Simulation summary

Crystal  Space group  System  Functional  Remark  EA [eV]  measured
tetragonal SnGe4Si(100) surface  No. 119  4.1-Å-thick slab passivated with hydrogen  DFT-r2SCAN  -  3.2  -
tetragonal Cu2CaGeS4(100) surface  No. 121  thickness t = 8.7 Å  r2SCAN+rVV10  -  3.8  -
tetragonal WFeO4Cl  No. 129  isolated sheet, 2 monolayers  HISS  not the ground state  6.0  -
trigonal SnO2  No. 164  isolated sheet, 3 monolayers  r2SCAN+D3(BJ)  -  5.8  SnO2 (P42/mnm): electron affinity 4.8 eV
tetragonal Li2O(001) surface  No. 136  thickness t = 13.8 Å  DFT-PBEsol  -  1.8  -
CaZnAs  C2/m  (010) surface, 6.3 Å film  DFT-PBEsol  -  3.4  -
orthorhombic PbCs2BrI3(010) surface  No. 71  thickness t = 9.3 Å  DFT-HSE06  -  3.0  -
tetragonal NiHf2Si2(100) surface  No. 127  thickness t = 6.1 Å  mBEEF  -  4.0  -
trigonal TlMgCsCl6(11-20) surface  No. 149  thickness t = 6.6 Å  HISS+SOC  -  4.7  -
monoclinic PtSn4S10  No. 12  isolated sheet, layer count 1  HSE06+D3(BJ)  -  4.6  -
monoclinic Mo2SeTe3  No. 10  isolated sheet, layer count 1  DFT-HSE06  doubtful  3.6  -
trigonal Zn2BeSeTe2(11-20) surface  No. 156  thickness t = 4.1 Å  DFT (LDA)  -  3.1  -
monoclinic Ga2InP3(100) surface  No. 12  thickness t = 11.9 Å  DFT (LDA)  -  4.4  -
rhombohedral ScRbS2(11-20) surface  No. 166  thickness t = 9.5 Å  r2SCAN+D3(BJ)-ATM  -  2.4  -
Mg2STe  R3m  (11-20) surface, 12.8 Å film  mTASK  -  1.4  -
Pt4S2Se3Te3  -  isolated sheet  rVV10  doubtful  4.3  -